DFT results

We ran r²SCAN+rVV10 on an isolated Mn adatom on Cu(110) under 3% biaxial tensile strain (remark: this method missed its lab check on metal adatoms; one such structure, met by chance) and found that its Ead from the free atom, after surface incorporation or rearrangement is -3.383 eV.